We ran PET-OMat-S+D3(BJ) (machine-learned potential) on WMo3S6Se2 (space group Pm) and found that its bulk modulus B_0 is 56 GPa. We ran PBE0 on P substituting for S (next to 3 Ga) in InGaS2 (space group P-6m2) (6.25% P) (remark: doubtful) and found that its net magnetic moment of the simulation cell (spin only) is 0.500 μ_B and its largest local magnetic moment (spin contribution) is 0.134 μ_B. When GaSb-I(110) (8.8 Å thick) is calculated with TPSS (remark: doubtful: it includes the strain energy of another functional's geometry), the surface energy γ is 0.44 J/m^2. When the gold lead germanide Au8Pb3Ge (space group P-4m2) is calculated with PBEsol, the Γ-point frequency of the computational cell's topmost phonon branch is 196.1 cm-1. We ran LDA on a (101) slab of copper oxide CuO (space group P4_2/mmc) (5.0 Å thick) and found that its surface energy γ is 0.79 J/m^2. We ran PBE+D3 on B1 LiCl(110) (10.7 Å thick) and found that its electron affinity χ is 1.62 eV. When Ge2SbAsTe5 (space group P3m1) is calculated with rev-vdW-DF2, the a is 4.208 Å and the unit-cell parameter c is 16.90 Å. When a (11-20) film of titanium oxide TiO (ca. 8 Å thick, outermost titanium exchanged for tin) is calculated with PBE, the N(E) within ~0.2 eV of E_F is 0.491 states/eV per atom.